{"formula": "La2ScIr4Ge3", "sg": "P-4m2", "xc": "r2SCAN", "plasma frequency ω_p [eV]": 3.33, "rms band velocity at the Fermi level [×10⁵ m/s]": 4.06, "resistivity–mean free path product (ρλ) [×10⁻¹⁶ Ω m²]": 19.0, "minimum plasma frequency [eV]": 2.97, "maximum plasma frequency [eV]": 3.49, "ρ_0λ along the best axis [×10⁻¹⁶ Ω m²]": 16.9}
{"formula": "Ca3Ni2In3", "sg": "C2/m", "xc": "r2SCAN", "interband contribution to ε_2 at 0.5 eV": 68, "interband contribution to ε_2 at 0.75 eV": 43, "interband contribution to ε_2 at 1 eV": 32, "interband contribution to ε_2 at 1.25 eV": 22, "interband contribution to ε_2 at 1.5 eV": 17, "interband contribution to ε_2 at 2 eV": 12}
{"formula": "CsLaSiS4", "sg": "P21/m", "xc": "r2SCAN+rVV10", "b-axis electron effective mass [m0]": 1.1, "electron effective mass along a direction 9° from [100] [m0]": 1.6, "electron effective mass m_e* at 9° from the (001) normal [m0]": 3.6}
{"formula": "Ba3Ta2MoO9", "sg": "P-3m1", "xc": "r2SCAN+U", "magnetic moment per atom [μB/atom]": 0.13}
{"formula": "C13H16Ru", "sg": "P-1", "xc": "r2SCAN+rVV10", "K/μ": 1.97, "longitudinal sound velocity v_L [km/s]": 3.46, "transverse acoustic velocity [km/s]": 1.91, "mean sound velocity v_m [km/s]": 2.12, "Debye temp. [K]": 314, "minimal lattice thermal conductivity (k_min) [W/m-K]": 1.0}
{"formula": "CuHgPtO4", "sg": "Imma", "xc": "r2SCAN", "electron density-of-states effective mass [m0]": 0.45, "N_c at 300 K [cm⁻³]": 7.6e+18, "E(next same-spin CB) − E(lowest CB) [eV]": 0.39, "hole effective mass [m0]": 3.0, "valence-band density-of-states effective mass [m0]": 4.1, "N_V (300 K) [cm⁻³]": 2.1e+20}
{"formula": "Sr2PtCuGa4", "sg": "Amm2", "xc": "r2SCAN", "interband contribution to ε_2 at 0.5 eV": 70, "interband contribution to ε_2 at 0.75 eV": 44, "interband contribution to ε_2 at 1 eV": 28, "interband contribution to ε_2 at 1.25 eV": 23, "interband contribution to ε_2 at 1.5 eV": 21, "interband contribution to ε_2 at 2 eV": 12}
{"formula": "CaCu", "sg": "R-3m", "xc": "r2SCAN+rVV10", "formation energy from the elements [eV per atom]": -0.07}
{"formula": "AgSbSiO5", "sg": "Pnna", "xc": "r2SCAN", "average Bader charge of Ag [e]": 0.75, "average Bader charge of Sb [e]": 3.18, "average Bader charge of Si [e]": 3.32, "average Bader charge of O [e]": -1.45}
{"formula": "YNi3Si3", "sg": "I4/mmm", "xc": "r2SCAN", "C11 [GPa]": 282, "C12 [GPa]": 79.8, "C13 [GPa]": 125, "C33 [GPa]": 245, "C44 [GPa]": 102, "C66 [GPa]": 53.5}
{"formula": "Sc2NiS", "sg": "Cmcm", "xc": "r2SCAN", "scandium 3d density of states at the Fermi energy per eV per scandium atom": 0.94, "nickel 3d density of states at the Fermi energy per eV per nickel atom": 0.60, "sulfur 3p density of states at the Fermi energy per eV per sulfur atom": 0.063}
{"formula": "Cu2MnO5", "sg": "C2/m", "xc": "r2SCAN+U", "magnetic moment per atom [μB/atom]": 0.00}
{"formula": "Ba4TeAt4", "sg": "C2/m", "xc": "r2SCAN+rVV10", "density of electronic states at ε_F [per eV per atom]": 0.48}
{"formula": "Ti4MoBi", "sg": "C2/m", "xc": "r2SCAN", "plasma frequency ω_p [eV]": 2.55, "rms band velocity at the Fermi level [×10⁵ m/s]": 2.84, "resistivity–mean free path product (ρλ) [×10⁻¹⁶ Ω m²]": 22.9, "minimum plasma frequency [eV]": 1.79, "maximum plasma frequency [eV]": 3.24, "ρ_0λ along the best axis [×10⁻¹⁶ Ω m²]": 14.1}
{"formula": "Ca3IrGa3Ge2", "sg": "P-62m", "xc": "r2SCAN", "optical absorption per unit volume of a small spherical particle in water between 400 and 700 nm [μm²/μm³]": 15, "optical absorption per unit volume of a small spherical particle in water between 700 and 1350 nm [μm²/μm³]": 5.0}
{"formula": "Cs4Cr2S5", "sg": "P-1", "xc": "r2SCAN+rVV10", "5p orbital population per Cs atom (occupied states)": 6.0, "band center ε_5p − E_VBM of occupied Cs states [eV]": -8.99, "3d orbital population per Cr atom (occupied states)": 4.8, "band center ε_3d − E_VBM of occupied Cr states [eV]": -2.42, "3p orbital population per S atom (occupied states)": 5.0, "band center ε_3p − E_VBM of occupied S states [eV]": -2.78}
{"formula": "Co4Au2Si7", "sg": "C2/m", "xc": "r2SCAN", "plasma frequency ω_p [eV]": 3.85, "rms band velocity at the Fermi level [×10⁵ m/s]": 4.13, "resistivity–mean free path product (ρλ) [×10⁻¹⁶ Ω m²]": 15.0, "minimum plasma frequency [eV]": 2.41, "maximum plasma frequency [eV]": 5.20, "ρ_0λ along the best axis [×10⁻¹⁶ Ω m²]": 9.07}
{"formula": "Tl2TeS3", "sg": "Pnma", "xc": "r2SCAN+rVV10 shifted to the HSE06 gap", "refractive index in the long-wavelength limit": 3.04, "electronic dielectric constant": 9.25, "index of refraction at 589 nm": 3.73, "Δn (long-wavelength limit)": 0.292, "birefringence at a wavelength of 589 nm": 0.468, "direct-transition absorption onset at α = 1 × 10⁴ cm⁻¹ [eV]": 1.96}
{"formula": "LaAgGa5", "sg": "P4/mmm", "xc": "r2SCAN", "perceptual lightness L*": 88, "redness (a*)": -2, "b* (CIELAB color)": 5, "CIE 1976 a,b chroma": 5}
{"formula": "La2Pt8Si", "sg": "Amm2", "xc": "r2SCAN", "mean atomic volume [Å³/atom]": 18.8}
{"formula": "Mg6AlSn", "sg": "P4/mmm", "xc": "r2SCAN", "minimum Mg–Al interatomic distance [Å]": 3.07, "d_NN(Mg–Mg) [Å]": 3.07, "minimum Mg–Sn interatomic distance [Å]": 3.12}
{"formula": "AgMnTaS4", "sg": "Imma", "xc": "r2SCAN", "silver 4d density of states at the Fermi energy per eV per silver atom": 0.060, "manganese 3d density of states at the Fermi energy per eV per manganese atom": 0.25, "tantalum 5d density of states at the Fermi energy per eV per tantalum atom": 0.51, "sulfur 3p density of states at the Fermi energy per eV per sulfur atom": 0.17}
{"formula": "Sc2SeS2", "sg": "Immm", "xc": "HSE06", "calculated lowest direct bandgap [eV]": 2.58, "calculated electronic band gap E_g with SOC included [eV]": 2.08}
{"formula": "YPd4", "sg": "I4/m", "xc": "r2SCAN", "C11 [GPa]": 198, "C12 [GPa]": 105, "C13 [GPa]": 119, "C33 [GPa]": 174, "C44 [GPa]": 53.8, "C66 [GPa]": 39.0}
{"formula": "C4H6N2O6", "sg": "P-1", "xc": "r2SCAN+rVV10", "C24 [GPa]": -15.1, "C25 [GPa]": 0.1, "C26 [GPa]": -3.5, "C34 [GPa]": -5.8, "C35 [GPa]": -1.6, "C36 [GPa]": -2.8}
{"formula": "KTlReF6", "sg": "P-31c", "xc": "r2SCAN", "electron effective mass in the ab plane [m0]": 5.0, "electron effective mass along [001] [m0]": 1.2}
{"formula": "IrPd2Pt9", "sg": "P4/mmm", "xc": "r2SCAN", "electric field gradient V_zz at Pd [×10²¹ V/m²]": -0.46, "EFG asymmetry (Pd)": 0.00, "magnitude of e²qQ/h at the Pd site [MHz]": 7.36, "highest Pd NQR frequency [MHz]": 2.21}
{"formula": "Ba3Po2Se", "sg": "P-3m1", "xc": "r2SCAN+rVV10", "energy spacing of the two uppermost valence bands [eV]": 0.00}
{"formula": "Eu3P6O6N8", "sg": "P-3", "xc": "r2SCAN", "calculated lowest direct bandgap [eV]": 1.34}
{"formula": "Sr2Y4Sb3N2", "sg": "I4/mmm", "xc": "r2SCAN+rVV10", "strontium 4d density of states at the Fermi energy per eV per strontium atom": 0.10, "yttrium 4d density of states at the Fermi energy per eV per yttrium atom": 0.54, "antimony 5s density of states at the Fermi energy per eV per antimony atom": 0.003, "antimony 5p density of states at the Fermi energy per eV per antimony atom": 0.053, "nitrogen 2p density of states at the Fermi energy per eV per nitrogen atom": 0.035}
{"formula": "RhSi4P4", "sg": "P1", "xc": "r2SCAN", "interband contribution to ε_2 at 0.5 eV": 39, "interband contribution to ε_2 at 0.75 eV": 15, "interband contribution to ε_2 at 1 eV": 9.7, "interband contribution to ε_2 at 1.25 eV": 6.7, "interband contribution to ε_2 at 1.5 eV": 4.4, "interband contribution to ε_2 at 2 eV": 2.2}
{"formula": "MgNbRhIr", "sg": "F-43m", "xc": "r2SCAN", "minimum Mg–Ir interatomic distance [Å]": 2.72, "minimum Mg–Rh interatomic distance [Å]": 2.72, "minimum Nb–Rh interatomic distance [Å]": 2.72}